Computed values

LDA gives Ta₂NbMoP₄ in No. 156 a computed band gap of 0.00 eV.

GAM gives chalcopyrite CdGeAs2 in I-42d (+3% uniaxial strain along [110]) a mean atomic volume of 28.0 A^3/atom.

LDA predicts that PbRu<sub>2</sub>O<sub>6</sub> in P-31m, no. 162 has an E<sub>f</sub> of -1.37 eV atom⁻¹.

rSCAN gives BaSnN<sub>2</sub> in I-42d, no. 122 a mean atomic volume of 18.5 A^3/atom.

r2SCAN+D3(BJ) predicts that Hf<sub>2</sub>PtS<sub>6</sub> in P-3m1, no. 164 has a lowest zone-centre optic mode frequency (negative when imaginary) of 21.63 cm⁻¹.

GGA-PBEsol predicts that BeHg<sub>2</sub>Zn<sub>2</sub>Se<sub>5</sub> in I-4m2, no. 119 (+1.2% [100] uniaxial strain) has an E<sub>strained</sub> − E<sub>unstrained</sub> of 0.672 meV atom⁻¹ and a uniaxial tensile stress (negative in compression) of 0.762 GPa.

GGA-PBEsol gives ZrAlSe in P4/nmm (on the lattice of ZrGaSe) (remark: without LO-TO splitting) a maximum zone-center phonon frequency (no LO-TO splitting) of 398 cm⁻¹.

GGA-PBEsol predicts that Ba2AuO2I in R-3m has a static dielectric constant κ of 9.1.

GGA-PBEsol predicts that YAl<sub>2</sub>GaN<sub>4</sub> in Pmm2, no. 25 has an E<sub>f</sub> of -1.13 eV atom⁻¹.

LDA (VWN) gives B3 beryllium telluride (-2.25% [110] uniaxial strain) a computed E<sub>g</sub> (direct) of 3.346 eV. When unstrained BeTe (F-43m) is measured, the smallest direct gap is 4.1 eV (298 K).

MACE-MPA-0 (machine-learned potential) predicts that PtTiGeSi in Pmn21 has an isotropic shear modulus μ (Hill approximation) of 49.68 GPa, an E<sub>Hill</sub> of 132.8 GPa, a VRH Poisson's ratio of 0.336, a longitudinal acoustic velocity (polycrystalline average) of 4.786 km s⁻¹, a polycrystalline transverse sound velocity of 2.377 km s⁻¹ and an elastic Debye temperature θ<sub>D</sub> of 313.7 K.

r²SCAN gives TiZrInGa in P4mm, no. 99 a mean atomic volume of 18.7 A^3/atom.